Simulation summary

Calculations on GaAlBP3 in Imm2 with mBJ yield a calculated VBM–CBM gap of 1.56 eV.
Calculations on Sb6SeTe8 in #12 with HSE06+D3 yield a calculated VBM–CBM gap of 0.36 eV.